NbHfTa₄C₂N₄ [P3m1] by MACE-MPA-0 (machine-learned potential) -> wavenumber of the lowest-lying optical phonon at the Brillouin zone centre (negative if imaginary) 43.83 cm^-1
ZnMg₂O₃ [P3̄m1], -3% axial strain along [0001] at fixed cross-section by SevenNet-0 (machine-learned potential) -> wavenumber of the lowest-lying optical phonon at the Brillouin zone centre (negative if imaginary) 152.4 cm^-1
Zr₂CN [P4/mmm] by DFT-LDA -> wavenumber of the lowest-lying optical phonon at the Brillouin zone centre (negative if imaginary) 219.3 cm^-1
Ru₂W [P3̄m1] by DFT-LDA -> wavenumber of the lowest-lying optical phonon at the Brillouin zone centre (negative if imaginary) -101.2 cm^-1
CoNbB [P6̄2m] by PET-OMat-S (machine-learned potential) -> wavenumber of the lowest-lying optical phonon at the Brillouin zone centre (negative if imaginary) 168.3 cm^-1
La2O3 [P-3m1], on the lattice of Y2O3 by DFT (PBE) -> wavenumber of the lowest-lying optical phonon at the Brillouin zone centre (negative if imaginary) 124.2 cm^-1, average electronic part of the relative permittivity 5.014
ordered Si₀.₅Ge₀.₅ [P3m1], -1.5% axial strain along [11̄00] at fixed cross-section by GFN1-xTB (tight binding) -> wavenumber of the lowest-lying optical phonon at the Brillouin zone centre (negative if imaginary) 48.83 cm^-1
Cs2CdSe2O6 [R-3m] by DFT-LDA -> wavenumber of the lowest-lying optical phonon at the Brillouin zone centre (negative if imaginary) 69.42 cm^-1, average electronic part of the relative permittivity 3.549, zero-frequency electronic refractive index (directional average) 1.884, double refraction (n_e − n_o) -0.151
VHf [P6̄m2] by PET-OMat-S (machine-learned potential) -> wavenumber of the lowest-lying optical phonon at the Brillouin zone centre (negative if imaginary) 97.83 cm^-1
cadmium diiodide (CdI₂), isolated sheet by SCAN -> wavenumber of the lowest-lying optical phonon at the Brillouin zone centre (negative if imaginary) -46.84 cm^-1
4H-germanium by GFN1-xTB (tight binding) -> wavenumber of the lowest-lying optical phonon at the Brillouin zone centre (negative if imaginary) 41.62 cm^-1
copper aluminum dioxide (CuAlO₂) [P4mm] by DFT (PBE) (remark: doubtful) -> wavenumber of the lowest-lying optical phonon at the Brillouin zone centre (negative if imaginary) -317.3 cm^-1